[the DFT code (rVV10)] Ni(2-aminopyrazine)[Pd(CN)4] (ε = +0.2%): SO2 binding strength = 75.3 kJ mol⁻¹, density ρ = 1.58 g cm⁻³, PLD = 4.0 Å, void fraction = 49.0 %
[PBE-D4] Cd(bipyridine)[Pt(CN)4]: SO2 binding strength = 64.3 kJ mol⁻¹, N2O binding strength = 28.3 kJ mol⁻¹, density ρ = 1.33 g cm⁻³, PLD = 4.3 Å